Calculations on cubic Ti3Cd3O (Fd-3m) with r2SCAN+rVV10 yield a volume of 16 Å^3/atom. Experiment gives HfSiO4 (I41/amd) a formation enthalpy of -2050.6 kJ/mol (hafnon (zircon structure), 298 K, drop solution calorimetry). Calculations on hafnon (HfSiO4) with PBE0 yield a formation energy from the elements of -3.3 eV/atom. With r²SCAN, we obtain for tetragonal DyPt2Si2 (P4/nmm) a bulk modulus B0 of 170 GPa. Calculations on the (100) face of triclinic BiNiO(AsO4) (P-1) with r2SCAN+U yield a surface formation energy of 0.5 J m-2.